With r2SCAN+rVV10, we obtain for non-crystalline Al0.68La0.32O1.5 (remark: a learned potential made the glass; this method failed its lab check; its conductivities tend to be low) a κ at 300 K in the Allen-Feldman model of 0.888 W/mK and a Dth at 300 K of 0.400 mm²/s.
With r2SCAN+rVV10, we obtain for non-crystalline La0.6Ta0.4O1.9 (remark: a learned potential made the glass; this method failed its lab check; its conductivities tend to be low) a κ at 300 K in the Allen-Feldman model of 0.674 W/mK and a Dth at 300 K of 0.312 mm²/s.
Calculations on amorphous Zr31Hf28Ta23Ti18 oxide with r2SCAN+rVV10 (remark: a learned potential made the glass; this method failed its lab check; its conductivities tend to be low) yield a κ at 300 K in the Allen-Feldman model of 0.865 W/mK and a Dth at 300 K of 0.351 mm²/s.
Calculations on non-crystalline S0.5Ge0.3Te0.2 with r2SCAN+rVV10 (remark: a learned potential made the glass; this method failed its lab check; its conductivities tend to be low) yield a κ at 300 K in the Allen-Feldman model of 0.168 W/mK and a Dth at 300 K of 0.132 mm²/s.
With r2SCAN+rVV10, we obtain for non-crystalline Sb22Se38Te40 (remark: a learned potential made the glass; this method failed its lab check; its conductivities tend to be low) a κ at 300 K in the Allen-Feldman model of 0.156 W/mK and a Dth at 300 K of 0.127 mm²/s.
With r2SCAN+rVV10, we obtain for non-crystalline Si0.68Al0.32O1.84 (remark: a learned potential made the glass; this method failed its lab check; its conductivities tend to be low) a κ at 300 K in the Allen-Feldman model of 0.908 W/mK and a Dth at 300 K of 0.518 mm²/s.
With r2SCAN+rVV10, we obtain for non-crystalline Ge14Se13Te73 (remark: a learned potential made the glass; this method failed its lab check; its conductivities tend to be low) a κ at 300 K in the Allen-Feldman model of 0.130 W/mK and a Dth at 300 K of 0.113 mm²/s.
Calculations on non-crystalline Si0.63C0.23H0.14 (mass density 2.222 g cm⁻³) with r2SCAN+rVV10 (remark: a learned potential made the glass; this method failed its lab check; its conductivities tend to be low) yield a κ at 300 K in the Allen-Feldman model of 0.666 W/mK and a Dth at 300 K of 0.379 mm²/s.